Computed values

scalar-relativistic CCSD(T) run on isolated Si⁰–W⁰ atom pair, head-on approach along the lowest potential curve found, at the stated c.m. energy (remark: not checked against measurements; lacks spin-orbit coupling, which matters here; a point of its curve is missing) finished: closest-approach distance at 1 eV = 1.756 Å, closest-approach distance at 3 eV = 1.683 Å
scalar-relativistic Hartree-Fock run on isolated Tc⁰–Re⁰ atom pair, head-on approach along the lowest potential curve found, at the stated c.m. energy (remark: not checked against measurements; lacks spin-orbit coupling, which matters here) finished: closest-approach distance at 10 eV = 1.682 Å, closest-approach distance at 30 eV = 1.414 Å, closest-approach distance at 100 eV = 1.166 Å